hexagonal Ga1 O9 P3 [P-6c2, No. 188] / r2SCAN / ΔH$_f$ -2.27 eV atom⁻¹